bare C54-TiSi2(001), HfCl4 adsorbed on a full inhibitor layer of acetylacetone (enol) (bound by Hacac → C5H7O2* + H*; 2.6 per nm²), 1.57 nm² cell
functional: r2SCAN+rVV10
remark: not checked against measurements; the slab has a lower form
molecular adsorption energy (negative if bound): -0.54 eV

Cu(111) (clean surface), (cyclopentadienyl)tris(dimethylamido)hafnium adsorbed on a full inhibitor layer of ethanol (bound by EtOH → C2H5O* + ½ H2; 4.7 per nm²), 1.48 nm² slab cell, gas phase at 10 Pa
functional: transition-state theory on optB88-vdW//r2SCAN+rVV10
remark: not checked against measurements; with estimated vibrations
log10 of the equilibrium fractional coverage by the intact molecule, ignoring reactions (250 °C): -8.6